* K3Y(BO3)2 in P-3m1: r2SCAN electrons per atom (filled shells, K 3p) 6.0, band centre from the valence band top (filled shells, K 3p) -12.54 eV, electrons per atom (filled shells, Y 4d) 1.2, band centre from the valence band top (filled shells, Y 4d) -3.24 eV, electrons per atom (filled shells, B 2p) 1.1, band centre from the valence band top (filled shells, B 2p) -4.22 eV
* 39H-carborundum in P3m1: r2SCAN electrons per atom (filled shells, Si 3p) 2.0, electrons per atom (filled shells, C 2p) 3.8, band centre from the valence band top (filled shells, C 2p) -3.72 eV
* Ca2Ag2In in P4/mbm: r2SCAN electrons per atom (filled shells, Ag 4d) 9.9, band centre from the Fermi level (filled shells, Ag 4d) -5.18 eV, electrons per atom (filled shells, In 5s) 1.6, band centre from the Fermi level (filled shells, In 5s) -5.22 eV, electrons per atom (filled shells, In 5p) 3.0, band centre from the Fermi level (filled shells, In 5p) -1.66 eV
* rubidium tetrachloropalladate(II) in P4/mmm: r2SCAN+rVV10 electrons per atom (filled shells, Rb 4p) 6.0, band centre from the valence band top (filled shells, Rb 4p) -9.12 eV, electrons per atom (filled shells, Pd 4d) 8.8, band centre from the valence band top (filled shells, Pd 4d) -1.39 eV, electrons per atom (filled shells, Cl 3p) 5.6, band centre from the valence band top (filled shells, Cl 3p) -2.13 eV
* Fe2Co5Pt5 in C2/m: r2SCAN electrons per atom (filled shells, Fe 3d) 6.5, band centre from the Fermi level (filled shells, Fe 3d) -3.63 eV, electrons per atom (filled shells, Co 3d) 7.7, band centre from the Fermi level (filled shells, Co 3d) -2.81 eV, electrons per atom (filled shells, Pt 5d) 9.0, band centre from the Fermi level (filled shells, Pt 5d) -3.87 eV
* La2Ni3PdGa4 in P-4m2: r2SCAN electrons per atom (filled shells, La 5d) 2.2, band centre from the Fermi level (filled shells, La 5d) -2.57 eV, electrons per atom (filled shells, La 4f) 0.2, band centre from the Fermi level (filled shells, La 4f) -1.70 eV, electrons per atom (filled shells, Ni 3d) 8.9, band centre from the Fermi level (filled shells, Ni 3d) -1.76 eV
* KMoO3F in P2_1/m: r2SCAN electrons per atom (filled shells, F 2p) 5.7, band centre from the valence band top (filled shells, F 2p) -1.73 eV
* Li2CeLuF8 in I-4: r2SCAN+U electrons per atom (filled shells, Lu 4f) 14, band centre from the valence band top (filled shells, Lu 4f) -4.16 eV, electrons per atom (filled shells, F 2p) 5.6, band centre from the valence band top (filled shells, F 2p) -5.72 eV
* BaSrAg2As2 in P-3m1: r2SCAN+rVV10 electrons per atom (filled shells, Ba 5p) 6.0, band centre from the valence band top (filled shells, Ba 5p) -13.97 eV, electrons per atom (filled shells, Ag 4d) 9.9, band centre from the valence band top (filled shells, Ag 4d) -5.32 eV, electrons per atom (filled shells, As 4s) 1.8, band centre from the valence band top (filled shells, As 4s) -10.95 eV
* NbNiRhCu in I-4m2: r2SCAN electrons per atom (filled shells, Cu 3d) 9.7, band centre from the Fermi level (filled shells, Cu 3d) -3.22 eV
* C7H13N3O3 in P2_1: r2SCAN+rVV10 electrons per atom (filled shells, N 2p) 3.9, band centre from the valence band top (filled shells, N 2p) -4.83 eV
* Ba3In2Sn2 in C2/m: r2SCAN electrons per atom (filled shells, Sn 5s) 1.6, band centre from the Fermi level (filled shells, Sn 5s) -6.88 eV, electrons per atom (filled shells, Sn 5p) 3.5, band centre from the Fermi level (filled shells, Sn 5p) -1.51 eV